Computed values

crystal	space group	functional	calculated band gap [eV]
BaPdCu	P63/mmc	r2SCAN+rVV10	0.00